First-principles data

formula, space group, case, theory, remark, formation energy E_f [eV]
CrW₃C₂N₂, Fmm2, "neutral chromium antisite on the tungsten site (Cr_W) (next to 4 C and 2 N), -2.4% biaxial epitaxial strain on (001) (ordered-phase indexing), 24-atom simulation cell, elemental phases as reference", r2SCAN meta-GGA, doubtful: it includes the strain energy of another functional's geometry, -0.03